MoPt2Si3 [Pmc2_1, #26], Pd_Pt (5-fold site), 12.5% Pd by vdW-DF => electronic DOS in a window of about ±0.4 eV centered on the Fermi energy 0.223 states/eV per atom